First-principles data

When Mo (Im-3m) (in hydrostatic tension) is calculated with PBEsol (remark: not checked against measurements; in r2SCAN an instability sets in before the peak), the ideal hydrostatic tensile strength (first maximum of the true stress) is 46.5 GPa and the nominal mean linear strain at the stress peak is 16 %.

We ran r²SCAN on Li1 Nb1 O3 (R3c) (LiNbO3-type structure, in hydrostatic tension) (remark: not checked against measurements; in r2SCAN an instability sets in before the peak) and found that its ideal hydrostatic tensile strength (first maximum of the true stress) is 9.43 GPa, its nominal mean linear strain at the stress peak is 6 % and its ideal-strength-to-triaxial-modulus ratio σid/(3B) is 0.026.